Relaxed structures from a DFT study of Os on Ti's site at the I2 stacking fault on (0001) in Ti (P63/mmc)

They can include metastable forms and reference structures, such as a clean host or a free molecule. Learned potentials proposed many of the starting structures, and made any amorphous part.

A guest at one site (OsTi119), relaxed in r2SCAN:
120
Lattice="8.8077 -5.0851 0 0 10.1703 0 -1.468 -0.8475 23.2781" pbc="T T T"
Ti 5.897 -3.398 2.286
Ti 1.492 -0.854 2.282
Ti 7.329 -0.855 2.297
Ti 4.412 -0.823 2.297
Ti 0.006 1.719 2.282
Ti 2.925 1.689 2.282
Ti 5.899 1.688 2.297
Ti 1.494 4.233 2.297
Ti 7.328 4.231 2.287
Ti 4.412 4.264 2.297
Ti 0.006 6.806 2.286
Ti 2.924 6.774 2.297
Ti 4.413 -2.541 4.587
Ti 7.353 -2.537 4.622
Ti 0.006 0.004 4.609
Ti 2.94 0.002 4.616
Ti 5.884 0.008 4.636
Ti 1.471 2.545 4.616
Ti 4.416 2.55 4.581
Ti 7.349 2.559 4.625
Ti 0.006 5.092 4.587
Ti 2.949 5.092 4.636
Ti 5.891 5.085 4.625
Ti 1.48 7.637 4.622
Ti 5.839 -3.361 6.926
Ti 4.409 -0.872 6.942
Ti 1.421 -0.796 6.94
Ti 0.021 1.629 6.94
Ti 3.011 1.738 6.901
Ti 1.45 4.255 6.942
Ti 0.009 6.737 6.926
Ti 7.387 -0.848 6.957
Ti 5.872 1.729 6.958
Ti 4.433 4.221 6.958
Ti 7.419 4.283 6.978
Ti 2.959 6.821 6.957
Os -0.005 -0.003 9.2
Ti 2.973 -0.009 9.221
Ti 1.478 2.579 9.221
Ti 4.431 -2.555 9.303
Ti 7.385 -2.574 9.253
Ti 5.887 -0.009 9.266
Ti 4.388 2.533 9.296
Ti 7.318 2.541 9.264
Ti 0.003 5.115 9.303
Ti 2.935 5.103 9.266
Ti 5.86 5.067 9.264
Ti 1.464 7.683 9.253
Ti 1.387 0.801 11.42
Ti 7.33 -4.264 11.556
Ti 2.982 -1.73 11.644
Ti 5.915 -1.719 11.599
Ti 4.353 0.798 11.596
Ti 7.309 0.881 11.619
Ti -0.007 3.448 11.644
Ti 2.868 3.371 11.596
Ti 4.418 5.889 11.619
Ti 1.469 5.982 11.599
Ti -0.028 8.48 11.556
Ti 5.794 3.345 11.656
Ti 5.887 -3.403 13.922
Ti 1.449 -0.832 13.871
Ti 0.004 1.671 13.871
Ti 2.885 1.666 13.897
Ti 7.323 4.228 13.899
Ti -0.004 6.8 13.922
Ti 4.416 -0.866 13.961
Ti 7.328 -0.851 13.963
Ti 5.843 1.688 13.962
Ti 4.383 4.216 13.962
Ti 1.458 4.257 13.961
Ti 2.927 6.771 13.963
Ti 1.455 0.84 16.25
Ti 7.34 -4.237 16.263
Ti 2.918 -1.688 16.276
Ti 5.858 -1.703 16.282
Ti 4.394 0.847 16.269
Ti 7.336 0.847 16.272
Ti -0.003 3.371 16.276
Ti 2.93 3.382 16.269
Ti 5.873 3.391 16.292
Ti 1.454 5.925 16.282
Ti 4.401 5.93 16.272
Ti 0 8.475 16.263
Ti 5.871 -3.398 18.59
Ti 7.341 -0.85 18.586
Ti 1.463 -0.85 18.586
Ti 4.397 -0.848 18.598
Ti -0.004 1.692 18.586
Ti 2.931 1.692 18.578
Ti 5.866 1.689 18.596
Ti 1.463 4.232 18.598
Ti 4.396 4.236 18.596
Ti 7.341 4.238 18.582
Ti -0.007 6.783 18.59
Ti 2.934 6.783 18.586
Ti 7.34 -4.247 20.918
Ti 2.935 -1.705 20.923
Ti 5.88 -1.689 20.919
Ti 7.34 0.836 20.918
Ti 1.477 0.853 20.912
Ti 4.394 0.853 20.921
Ti -0.009 3.394 20.923
Ti 2.936 3.379 20.921
Ti 5.882 3.396 20.92
Ti 1.477 5.937 20.919
Ti 4.394 5.939 20.918
Ti -0.008 8.48 20.918
Ti 5.874 -3.387 23.233
Ti 1.472 -0.844 23.233
Ti 4.408 -0.846 23.24
Ti 0.005 1.697 23.233
Ti 5.875 1.698 23.234
Ti 1.471 4.241 23.24
Ti 4.408 4.239 23.234
Ti 0.004 6.781 23.233
Ti 2.937 -3.388 23.256
Ti -1.465 -0.846 23.26
Ti 2.939 1.697 23.254
Ti -1.466 4.237 23.256

A guest at one site (OsTi119, net moment 0.6 μB), relaxed in r2SCAN:
120
Lattice="8.8077 -5.0851 0 0 10.1703 0 -1.468 -0.8475 23.2781" pbc="T T T"
Ti 5.884 -3.402 2.305
Ti 7.332 -0.864 2.261
Ti 1.491 -0.847 2.316
Ti 4.402 -0.827 2.285
Ti 0.012 1.715 2.316
Ti 2.932 1.693 2.305
Ti 5.887 1.694 2.288
Ti 1.485 4.225 2.285
Ti 7.335 4.235 2.311
Ti 4.41 4.252 2.288
Ti -0.004 6.797 2.305
Ti 2.918 6.781 2.261
Ti 4.391 -2.534 4.566
Ti 7.343 -2.533 4.616
Ti -0.007 -0.004 4.623
Ti 5.918 -0.024 4.57
Ti 4.375 2.526 4.571
Ti 7.315 2.531 4.639
Ti 0.001 5.07 4.566
Ti 2.938 5.138 4.57
Ti 5.849 5.069 4.639
Ti 1.478 7.625 4.616
Ti 2.991 0.056 4.671
Ti 1.544 2.562 4.671
Ti 5.805 -3.412 6.922
Ti 1.423 -0.88 6.91
Ti 4.445 -0.931 6.914
Ti 7.33 -0.819 6.938
Os 2.541 1.467 6.934
Ti 5.598 1.599 6.926
Ti -0.051 1.672 6.91
Ti 4.184 4.048 6.926
Ti 7.266 4.195 6.93
Ti 1.416 4.315 6.914
Ti -0.053 6.733 6.922
Ti 2.956 6.758 6.938
Ti 7.36 -2.549 9.245
Ti 0.014 0.008 9.214
Ti 2.99 0.03 9.164
Ti 7.318 2.521 9.224
Ti 1.521 2.574 9.164
Ti 5.843 5.077 9.224
Ti 1.473 7.648 9.245
Ti 4.426 -2.524 9.292
Ti 5.924 -0.019 9.297
Ti 4.416 2.55 9.314
Ti 0.027 5.095 9.292
Ti 2.945 5.14 9.297
Ti 1.503 0.868 11.537
Ti 7.355 -4.24 11.589
Ti 2.957 -1.674 11.578
Ti 5.905 -1.694 11.633
Ti 4.413 0.838 11.594
Ti 7.356 0.874 11.622
Ti 0.029 3.397 11.578
Ti 2.932 3.403 11.594
Ti 5.875 3.392 11.598
Ti 4.435 5.933 11.622
Ti 1.485 5.96 11.633
Ti 0.006 8.489 11.589
Ti 1.483 -0.835 13.919
Ti 4.416 -0.839 13.944
Ti 0.018 1.702 13.919
Ti 2.948 1.702 13.931
Ti 5.881 1.699 13.95
Ti 1.482 4.244 13.944
Ti 4.412 4.243 13.95
Ti 7.356 4.247 13.941
Ti 5.901 -3.393 13.954
Ti 7.372 -0.837 13.95
Ti 0.012 6.807 13.954
Ti 2.961 6.803 13.95
Ti 7.357 -4.228 16.278
Ti 2.944 -1.682 16.274
Ti 5.881 -1.687 16.276
Ti 1.478 0.853 16.262
Ti 4.417 0.856 16.279
Ti 7.353 0.857 16.283
Ti 0.015 3.391 16.274
Ti 2.949 3.397 16.279
Ti 5.885 3.398 16.273
Ti 1.479 5.937 16.276
Ti 4.418 5.939 16.283
Ti 0.017 8.485 16.278
Ti 5.883 -3.38 18.599
Ti 1.476 -0.835 18.594
Ti 4.418 -0.845 18.595
Ti 7.345 -0.845 18.592
Ti 0.015 1.696 18.594
Ti 2.938 1.696 18.59
Ti 5.881 1.707 18.598
Ti 1.477 4.249 18.595
Ti 4.418 4.239 18.598
Ti 7.344 4.24 18.592
Ti 0.015 6.785 18.599
Ti 2.94 6.784 18.592
Ti 7.348 -4.242 20.921
Ti 2.94 -1.696 20.917
Ti 5.884 -1.69 20.928
Ti 7.346 0.845 20.922
Ti 1.481 0.855 20.932
Ti 4.407 0.857 20.917
Ti 0.001 3.394 20.917
Ti 2.946 3.388 20.917
Ti 5.888 3.399 20.933
Ti 1.478 5.941 20.928
Ti 4.405 5.939 20.922
Ti 0 8.485 20.921
Ti 2.953 -3.384 23.248
Ti 5.88 -3.404 23.24
Ti 1.467 -0.856 23.242
Ti 4.4 -0.839 23.227
Ti -0.008 1.699 23.242
Ti 2.944 1.7 23.249
Ti 5.876 1.694 23.242
Ti -1.454 4.25 23.248
Ti 1.474 4.229 23.227
Ti 4.405 4.242 23.242
Ti -0.008 6.794 23.24
Ti -1.455 -0.84 23.264

A guest at one site (OsTi119), relaxed in r2SCAN:
120
Lattice="8.8077 -5.0851 0 0 10.1703 0 -1.468 -0.8475 23.2781" pbc="T T T"
Ti 2.991 0.051 0.022
Ti 7.323 2.531 -0.001
Ti 1.539 2.565 0.022
Ti 5.854 5.076 -0.001
Ti 5.823 -3.39 2.28
Ti 1.424 -0.883 2.278
Ti 4.448 -0.888 2.28
Ti 7.35 -0.825 2.28
Os 2.528 1.46 2.278
Ti 5.68 1.622 2.28
Ti -0.052 1.675 2.278
Ti 4.244 4.108 2.28
Ti 7.299 4.214 2.279
Ti 1.455 4.296 2.28
Ti -0.025 6.738 2.28
Ti 2.96 6.777 2.28
Ti 2.987 0.045 4.527
Ti 1.533 2.564 4.527
Ti 4.401 -2.525 4.619
Ti 7.349 -2.54 4.579
Ti 0.012 0.007 4.566
Ti 5.917 -0.02 4.617
Ti 4.374 2.525 4.603
Ti 7.322 2.531 4.551
Ti 0.014 5.074 4.619
Ti 2.942 5.134 4.617
Ti 5.852 5.076 4.551
Ti 1.475 7.635 4.579
Ti 5.884 -3.401 6.905
Ti 7.332 -0.859 6.936
Ti 1.494 -0.846 6.898
Ti 4.403 -0.827 6.923
Ti 0.014 1.717 6.898
Ti 2.933 1.693 6.881
Ti 5.884 1.696 6.918
Ti 1.485 4.227 6.923
Ti 4.411 4.248 6.918
Ti 7.339 4.237 6.89
Ti -0.003 6.796 6.905
Ti 2.922 6.779 6.936
Ti 0.006 0.003 9.236
Ti 4.414 -2.544 9.253
Ti 7.348 -2.543 9.257
Ti 2.939 -0.002 9.259
Ti 5.879 0.007 9.272
Ti 1.467 2.546 9.259
Ti 4.408 2.545 9.253
Ti 7.345 2.547 9.253
Ti 0.004 5.095 9.253
Ti 2.945 5.088 9.272
Ti 5.878 5.088 9.253
Ti 1.471 7.635 9.257
Ti 7.351 -4.235 11.603
Ti 2.947 -1.691 11.608
Ti 5.878 -1.692 11.608
Ti 1.472 0.85 11.599
Ti 4.411 0.853 11.61
Ti 7.349 0.856 11.611
Ti 0.009 3.398 11.608
Ti 2.944 3.393 11.61
Ti 5.875 3.392 11.605
Ti 1.474 5.937 11.608
Ti 4.416 5.936 11.611
Ti 0.008 8.484 11.603
Ti 1.475 -0.839 13.948
Ti 4.416 -0.846 13.95
Ti 7.345 -0.843 13.949
Ti 0.011 1.697 13.948
Ti 2.938 1.696 13.948
Ti 1.476 4.247 13.95
Ti 7.344 4.24 13.945
Ti 2.943 6.783 13.949
Ti 5.883 -3.383 13.951
Ti 5.88 1.705 13.952
Ti 4.416 4.24 13.952
Ti 0.012 6.786 13.951
Ti 7.349 -4.24 16.283
Ti 2.942 -1.694 16.282
Ti 5.884 -1.691 16.287
Ti 7.347 0.849 16.285
Ti 1.48 0.854 16.294
Ti 4.411 0.856 16.281
Ti 0.004 3.394 16.282
Ti 2.947 3.392 16.281
Ti 5.887 3.399 16.294
Ti 1.478 5.941 16.287
Ti 4.409 5.939 16.285
Ti 0.003 8.484 16.283
Ti 5.883 -3.397 18.601
Ti 1.471 -0.851 18.6
Ti 4.407 -0.838 18.588
Ti 7.354 -0.836 18.605
Ti -0.001 1.699 18.6
Ti 2.944 1.7 18.605
Ti 5.879 1.699 18.605
Ti 1.478 4.235 18.588
Ti 4.411 4.242 18.605
Ti 7.353 4.245 18.619
Ti -0.001 6.793 18.601
Ti 2.953 6.786 18.605
Ti 7.358 -4.217 20.947
Ti 2.938 -1.676 20.921
Ti 5.87 -1.706 20.904
Ti 4.418 0.852 20.927
Ti 7.34 0.863 20.942
Ti 0.018 3.382 20.921
Ti 2.947 3.4 20.927
Ti 1.458 5.936 20.904
Ti 4.417 5.925 20.942
Ti 0.027 8.48 20.947
Ti 1.471 0.849 20.957
Ti 5.878 3.394 20.951
Ti 2.932 -3.371 23.213
Ti 5.881 -3.386 23.249
Ti 4.451 -0.868 23.21
Ti 2.905 1.677 23.227
Ti -1.453 4.224 23.213
Ti 1.474 4.289 23.21
Ti 0.008 6.787 23.249
Ti -1.456 -0.841 23.262

A guest at one site (OsTi119), relaxed in r2SCAN:
120
Lattice="8.8077 -5.0851 0 0 10.1703 0 -1.468 -0.8475 23.2781" pbc="T T T"
Ti 1.399 -0.87 2.217
Ti -0.053 1.647 2.217
Ti 2.924 1.688 2.25
Ti 5.889 1.705 2.237
Ti 4.421 4.248 2.237
Ti 5.825 -3.37 2.305
Ti 4.395 -0.852 2.266
Ti 7.344 -0.866 2.302
Ti 1.46 4.232 2.266
Ti 7.371 4.256 2.286
Ti -0.006 6.729 2.305
Ti 2.922 6.794 2.302
Ti 7.338 -2.56 4.591
Ti 4.403 -2.533 4.609
Ti -0.004 -0.002 4.554
Ti 2.919 -0.018 4.564
Ti 5.861 0.006 4.571
Ti 1.444 2.536 4.564
Ti 4.395 2.538 4.561
Ti 7.328 2.534 4.584
Ti 0.008 5.08 4.609
Ti 2.936 5.073 4.571
Ti 5.859 5.079 4.584
Ti 1.452 7.635 4.591
Ti 5.87 -3.399 6.93
Ti 1.471 -0.853 6.919
Ti 7.323 -0.854 6.919
Ti 4.393 -0.84 6.919
Ti -0.003 1.7 6.919
Ti 2.922 1.687 6.905
Ti 5.866 1.691 6.914
Ti 1.469 4.225 6.919
Ti 4.398 4.235 6.914
Ti 7.33 4.232 6.917
Ti -0.009 6.783 6.93
Ti 2.922 6.769 6.919
Ti -0.01 -0.006 9.247
Ti 4.394 -2.546 9.259
Ti 7.334 -2.546 9.263
Ti 2.929 -0.003 9.261
Ti 5.867 -0.003 9.259
Ti 1.462 2.537 9.261
Ti 4.392 2.536 9.251
Ti 7.331 2.538 9.263
Ti -0.008 5.079 9.259
Ti 2.931 5.082 9.259
Ti 5.864 5.08 9.263
Ti 1.462 7.625 9.263
Ti 7.336 -4.244 11.612
Ti 2.932 -1.699 11.615
Ti 5.866 -1.697 11.609
Ti 1.462 0.844 11.608
Ti 4.397 0.846 11.613
Ti 7.335 0.842 11.611
Ti -0.006 3.389 11.615
Ti 2.931 3.385 11.613
Ti 5.865 3.386 11.609
Ti 1.463 5.928 11.609
Ti 4.397 5.931 11.611
Ti -0.008 8.475 11.612
Ti 5.864 1.695 13.95
Ti 4.4 4.23 13.95
Ti 5.868 -3.39 13.951
Ti 4.403 -0.852 13.955
Ti 7.332 -0.854 13.953
Ti 1.46 -0.843 13.953
Ti 0 1.686 13.953
Ti 2.923 1.687 13.957
Ti 1.464 4.239 13.955
Ti 7.329 4.231 13.959
Ti -0.001 6.777 13.951
Ti 2.926 6.776 13.953
Ti 7.338 -4.237 16.287
Ti 2.926 -1.689 16.287
Ti 5.858 -1.7 16.291
Ti 1.458 0.842 16.306
Ti 4.397 0.845 16.291
Ti 7.331 0.849 16.274
Ti 0 3.379 16.287
Ti 2.931 3.385 16.291
Ti 5.866 3.387 16.293
Ti 1.457 5.923 16.291
Ti 4.4 5.925 16.274
Ti 0 8.473 16.287
Ti 5.87 -3.409 18.596
Ti 1.451 -0.867 18.623
Ti 7.35 -0.851 18.581
Ti 4.392 -0.84 18.617
Ti -0.025 1.69 18.623
Ti 2.93 1.692 18.628
Ti 5.862 1.686 18.602
Ti 1.469 4.223 18.617
Ti 4.391 4.233 18.602
Ti 7.336 4.235 18.635
Ti -0.017 6.788 18.596
Ti 2.938 6.791 18.581
Ti 2.926 -1.699 20.933
Ti 5.875 -1.715 20.896
Ti 1.454 0.84 20.947
Ti 7.334 0.797 20.892
Ti -0.008 3.383 20.933
Ti 5.902 3.408 20.912
Ti 1.452 5.945 20.896
Ti 4.357 5.953 20.892
Ti 7.284 -4.288 20.982
Ti 4.423 0.856 20.961
Ti 2.953 3.402 20.961
Ti -0.071 8.452 20.982
Ti 5.828 -3.353 23.235
Ti 1.518 -0.83 23.235
Ti 4.451 -0.848 23.235
Ti 7.314 -0.843 23.235
Os -1.058 -0.611 23.238
Ti 0.04 1.73 23.235
Ti 2.976 1.718 23.234
Ti 6.03 1.823 23.234
Ti 1.491 4.279 23.235
Ti 4.594 4.311 23.234
Ti 0.01 6.724 23.235
Ti 2.927 6.756 23.235

A guest at one site (OsTi119, net moment 0.6 μB), relaxed in r2SCAN:
120
Lattice="8.8077 -5.0851 0 0 10.1703 0 -1.468 -0.8475 23.2781" pbc="T T T"
Ti 5.856 -3.383 2.304
Ti 1.46 -0.849 2.287
Ti 4.411 -0.848 2.286
Ti 7.35 -0.822 2.261
Ti 0.018 1.698 2.284
Ti 2.936 1.709 2.305
Ti 5.854 1.699 2.284
Ti 1.458 4.228 2.314
Ti 4.414 4.228 2.314
Ti 7.33 4.263 2.26
Ti 0.016 6.787 2.304
Ti 2.936 6.795 2.309
Ti 4.401 -2.505 4.636
Ti 7.354 -2.526 4.567
Ti -0.045 -0.017 4.569
Ti 2.935 0.045 4.574
Ti 5.915 -0.018 4.568
Ti 7.325 2.559 4.566
Ti -0.007 5.088 4.614
Ti 2.935 5.102 4.622
Ti 5.877 5.088 4.614
Ti 1.47 7.664 4.636
Ti 1.489 2.478 4.669
Ti 4.382 2.477 4.669
Ti 5.885 -3.315 6.921
Ti 7.312 -0.845 6.937
Ti 1.516 -0.567 6.925
Ti 4.355 -0.568 6.925
Ti -0.089 1.707 6.914
Ti 5.959 1.707 6.914
Os 2.935 2.163 6.934
Ti 7.365 4.241 6.937
Ti 1.462 4.301 6.91
Ti 4.408 4.3 6.911
Ti -0.015 6.856 6.921
Ti 2.935 6.872 6.929
Ti 4.411 -2.502 9.224
Ti 1.465 2.493 9.165
Ti 4.406 2.494 9.166
Ti 0.015 5.082 9.245
Ti 2.934 5.081 9.215
Ti 5.853 5.081 9.245
Ti 1.458 7.668 9.224
Ti 7.343 -2.559 9.29
Ti -0.043 -0.025 9.295
Ti 2.933 0 9.308
Ti 5.912 -0.025 9.296
Ti 7.331 2.526 9.29
Ti 2.936 3.365 11.535
Ti 7.324 -4.251 11.629
Ti 2.935 -1.683 11.592
Ti 5.857 -1.709 11.623
Ti 7.354 0.835 11.63
Ti 1.456 0.858 11.594
Ti 4.417 0.859 11.593
Ti 0.009 3.376 11.577
Ti 5.863 3.375 11.581
Ti 1.477 5.934 11.592
Ti 4.395 5.935 11.59
Ti 0.016 8.462 11.62
Ti 7.349 -0.862 13.948
Ti 4.4 -0.844 13.948
Ti -0.003 1.693 13.943
Ti 2.939 1.698 13.929
Ti 5.874 1.69 13.946
Ti 1.475 4.228 13.919
Ti 4.396 4.232 13.918
Ti 7.335 4.223 13.947
Ti 2.938 6.781 13.939
Ti 5.859 -3.404 13.954
Ti 1.47 -0.847 13.95
Ti 0.012 6.77 13.953
Ti 7.344 -4.241 16.28
Ti 2.938 -1.702 16.276
Ti 5.873 -1.695 16.276
Ti 1.471 0.849 16.274
Ti 4.399 0.845 16.278
Ti 7.34 0.844 16.282
Ti 0.003 3.39 16.274
Ti 2.938 3.387 16.266
Ti 5.867 3.393 16.269
Ti 1.47 5.929 16.272
Ti 4.4 5.925 16.277
Ti -0.003 8.471 16.281
Ti 5.87 -3.387 18.592
Ti 1.469 -0.841 18.591
Ti 4.407 -0.848 18.594
Ti 7.338 -0.85 18.597
Ti 0.004 1.694 18.595
Ti 2.932 1.696 18.595
Ti 5.873 1.7 18.59
Ti 1.47 4.242 18.588
Ti 4.405 4.235 18.594
Ti 7.335 4.236 18.594
Ti 0.005 6.777 18.598
Ti 2.931 6.779 18.597
Ti 7.338 -4.229 20.918
Ti 2.93 -1.692 20.916
Ti 5.874 -1.697 20.925
Ti 1.468 0.845 20.93
Ti 4.407 0.855 20.918
Ti 7.335 0.854 20.922
Ti 0.009 3.397 20.92
Ti 2.929 3.397 20.92
Ti 5.87 3.389 20.923
Ti 1.468 5.926 20.93
Ti 4.409 5.938 20.921
Ti 0.006 8.478 20.917
Ti 2.938 -3.383 23.241
Ti 5.868 -3.396 23.247
Ti -1.459 -0.839 23.226
Ti 1.468 -0.844 23.247
Ti 4.396 -0.838 23.226
Ti -0.006 1.71 23.241
Ti 2.942 1.71 23.242
Ti 5.875 1.689 23.246
Ti -1.453 4.246 23.24
Ti 4.389 4.247 23.239
Ti -0.002 6.788 23.242
Ti 1.468 4.234 23.262

A guest at one site (OsTi119), relaxed in r2SCAN:
120
Lattice="8.8077 -5.0851 0 0 10.1703 0 -1.468 -0.8475 23.2781" pbc="T T T"
Ti 5.837 -3.364 2.249
Ti 0.005 6.737 2.249
Ti 1.408 -0.864 2.34
Ti 7.354 -0.86 2.254
Ti 4.406 -0.844 2.291
Ti -0.044 1.652 2.34
Ti 2.933 1.694 2.306
Ti 5.902 1.71 2.316
Ti 1.472 4.238 2.291
Ti 4.432 4.256 2.316
Ti 7.38 4.261 2.267
Ti 2.932 6.799 2.254
Ti 4.409 -2.559 4.59
Ti 7.305 -2.496 4.592
Ti 3 0.022 4.594
Ti 5.929 0.01 4.59
Os 0.417 0.241 4.595
Ti 1.519 2.588 4.594
Ti 4.462 2.576 4.588
Ti 7.512 2.676 4.589
Ti -0.012 5.098 4.59
Ti 2.973 5.13 4.59
Ti 6.073 5.168 4.589
Ti 1.491 7.575 4.592
Ti 1.402 -0.867 6.852
Ti 4.403 -0.853 6.91
Ti 7.354 -0.863 6.94
Ti -0.05 1.648 6.852
Ti 2.928 1.69 6.876
Ti 5.895 1.706 6.878
Ti 1.463 4.24 6.91
Ti 4.424 4.252 6.878
Ti 7.373 4.257 6.921
Ti 2.93 6.8 6.94
Ti 5.828 -3.365 6.95
Ti 0 6.73 6.95
Ti 0.001 0.001 9.213
Ti 2.921 -0.007 9.231
Ti 5.887 0.008 9.235
Ti 1.454 2.533 9.231
Ti 4.399 2.54 9.214
Ti 7.333 2.538 9.247
Ti 2.951 5.094 9.235
Ti 5.865 5.082 9.247
Ti 4.411 -2.526 9.28
Ti 7.353 -2.549 9.262
Ti 0.017 5.083 9.28
Ti 1.469 7.643 9.262
Ti 7.341 -4.237 11.604
Ti 2.94 -1.681 11.61
Ti 5.884 -1.683 11.612
Ti 1.475 0.852 11.584
Ti 4.408 0.85 11.58
Ti 7.349 0.851 11.605
Ti 0.014 3.387 11.61
Ti 2.94 3.393 11.58
Ti 5.868 3.388 11.59
Ti 1.484 5.937 11.612
Ti 4.411 5.939 11.605
Ti 0.001 8.477 11.604
Ti 5.88 -3.388 13.945
Ti 1.47 -0.842 13.939
Ti 4.409 -0.836 13.943
Ti 7.353 -0.843 13.946
Ti 0.005 1.694 13.939
Ti 2.943 1.699 13.928
Ti 5.873 1.695 13.935
Ti 1.48 4.237 13.943
Ti 4.405 4.239 13.935
Ti 7.341 4.238 13.938
Ti 0.006 6.786 13.945
Ti 2.946 6.789 13.946
Ti 7.348 -4.237 16.279
Ti 2.941 -1.692 16.279
Ti 5.878 -1.69 16.275
Ti 1.479 0.854 16.272
Ti 4.406 0.854 16.276
Ti 7.344 0.85 16.276
Ti 0.005 3.393 16.279
Ti 2.943 3.389 16.276
Ti 5.88 3.395 16.273
Ti 1.475 5.936 16.275
Ti 4.408 5.935 16.276
Ti 0.004 8.482 16.279
Ti 5.879 -3.384 18.592
Ti 1.472 -0.837 18.594
Ti 4.413 -0.844 18.595
Ti 7.344 -0.848 18.595
Ti 0.011 1.694 18.594
Ti 2.935 1.695 18.6
Ti 5.874 1.701 18.589
Ti 1.475 4.244 18.595
Ti 4.41 4.237 18.589
Ti 7.34 4.238 18.602
Ti 0.009 6.783 18.592
Ti 2.937 6.784 18.595
Ti 7.349 -4.229 20.92
Ti 2.937 -1.682 20.92
Ti 5.868 -1.694 20.924
Ti 1.469 0.848 20.938
Ti 4.409 0.852 20.924
Ti 7.342 0.855 20.907
Ti 0.012 3.385 20.92
Ti 2.942 3.392 20.924
Ti 5.877 3.393 20.924
Ti 1.467 5.929 20.924
Ti 4.412 5.931 20.907
Ti 0.012 8.479 20.92
Ti 2.949 -3.373 23.217
Ti 5.882 -3.402 23.234
Ti 5.873 1.693 23.238
Ti -1.447 4.241 23.217
Ti 4.403 4.24 23.238
Ti -0.006 6.795 23.234
Ti 1.462 -0.86 23.26
Ti -1.46 -0.843 23.272
Ti 4.403 -0.834 23.252
Ti -0.014 1.696 23.26
Ti 2.941 1.698 23.263
Ti 1.48 4.231 23.252

A guest at one site (OsTi119), relaxed in r2SCAN:
120
Lattice="8.8077 -5.0851 0 0 10.1703 0 -1.468 -0.8475 23.2781" pbc="T T T"
Ti 4.405 -2.508 -0.002
Ti 1.485 2.485 0.022
Ti 4.387 2.485 0.022
Ti 1.468 7.663 -0.002
Ti 5.896 -3.335 2.281
Ti 7.327 -0.853 2.281
Ti 1.498 -0.636 2.281
Ti 4.375 -0.637 2.281
Ti -0.054 1.689 2.281
Ti 5.926 1.689 2.28
Os 2.936 2.18 2.279
Ti 7.353 4.232 2.28
Ti 1.46 4.307 2.278
Ti 4.412 4.307 2.278
Ti -0.024 6.835 2.281
Ti 2.936 6.841 2.28
Ti 1.481 2.49 4.529
Ti 4.389 2.49 4.528
Ti 4.404 -2.509 4.552
Ti 7.356 -2.536 4.619
Ti -0.041 -0.016 4.617
Ti 2.935 0.049 4.601
Ti 5.91 -0.016 4.617
Ti 7.322 2.549 4.619
Ti 0.003 5.089 4.58
Ti 2.935 5.084 4.567
Ti 5.868 5.089 4.58
Ti 1.466 7.662 4.551
Ti 5.855 -3.382 6.905
Ti 1.462 -0.845 6.917
Ti 4.407 -0.845 6.918
Ti 7.345 -0.822 6.936
Ti 0.016 1.699 6.924
Ti 2.934 1.711 6.881
Ti 5.854 1.699 6.924
Ti 1.455 4.227 6.9
Ti 4.415 4.228 6.899
Ti 7.332 4.263 6.936
Ti 0.014 6.788 6.906
Ti 2.935 6.792 6.891
Ti 2.936 5.093 9.236
Ti 4.401 -2.535 9.253
Ti 7.333 -2.536 9.253
Ti 0 0.005 9.271
Ti 2.935 0.011 9.254
Ti 5.87 0.006 9.272
Ti 7.345 2.548 9.254
Ti 1.464 2.556 9.26
Ti 4.406 2.556 9.258
Ti 0.002 5.094 9.258
Ti 5.867 5.095 9.258
Ti 1.469 7.636 9.253
Ti 7.34 -4.228 11.611
Ti 2.937 -1.681 11.608
Ti 5.87 -1.689 11.607
Ti 1.47 0.858 11.608
Ti 4.403 0.858 11.611
Ti 7.342 0.857 11.613
Ti -0.002 3.397 11.608
Ti 2.938 3.403 11.602
Ti 5.875 3.398 11.605
Ti 1.472 5.941 11.6
Ti 4.4 5.94 11.604
Ti 0.002 8.481 11.61
Ti 5.87 -3.379 13.949
Ti 4.407 -0.84 13.949
Ti 2.934 1.706 13.949
Ti 5.874 1.708 13.95
Ti 4.407 4.246 13.948
Ti 7.339 4.244 13.95
Ti 1.468 4.251 13.946
Ti 2.933 6.788 13.948
Ti 1.469 -0.833 13.95
Ti 7.337 -0.842 13.952
Ti 0.003 1.704 13.951
Ti 0.006 6.786 13.952
Ti 7.339 -4.226 16.282
Ti 2.933 -1.688 16.281
Ti 5.875 -1.689 16.287
Ti 1.469 0.852 16.295
Ti 4.406 0.859 16.283
Ti 7.339 0.858 16.286
Ti 0.006 3.401 16.285
Ti 2.932 3.401 16.284
Ti 5.871 3.397 16.287
Ti 1.469 5.935 16.292
Ti 4.406 5.944 16.285
Ti 0.004 8.483 16.281
Ti 5.869 -3.391 18.605
Ti 1.468 -0.84 18.605
Ti 4.397 -0.838 18.589
Ti 7.351 -0.836 18.602
Ti -0.004 1.71 18.601
Ti 2.94 1.711 18.601
Ti 5.875 1.695 18.605
Ti 1.469 4.24 18.617
Ti 4.393 4.249 18.601
Ti 7.347 4.247 18.59
Ti 0.001 6.79 18.606
Ti 2.936 6.79 18.606
Ti 7.355 -4.233 20.922
Ti 2.938 -1.693 20.928
Ti 5.88 -1.673 20.904
Ti 4.39 0.853 20.921
Ti 7.353 0.857 20.942
Ti -0.008 3.38 20.947
Ti 2.945 3.38 20.947
Ti 5.864 3.412 20.904
Ti 1.468 5.941 20.95
Ti 4.392 5.942 20.942
Ti -0.001 8.477 20.928
Ti 1.468 0.858 20.957
Ti 5.891 -3.381 23.214
Ti 4.445 -0.863 23.21
Ti 1.468 -0.797 23.23
Ti 5.853 1.704 23.214
Ti -1.466 4.242 23.249
Ti 4.402 4.242 23.249
Ti 7.299 4.222 23.21
Ti 1.468 4.24 23.262
